Simulation summary

Li$_2$PoBr$_6$ in No. 162 | r2SCAN+rVV10 | formation energy from the elements -1.08 eV/atom
ZrTiZn2 in Fm-3m | DFT-r2SCAN | formation energy from the elements -0.26 eV/atom